{"compound": "wurtzite lithium iodide", "method": "PET-OMAD-S (machine-learned potential)", "ΔE relative to the B1 phase [meV atom⁻¹]": 7.43}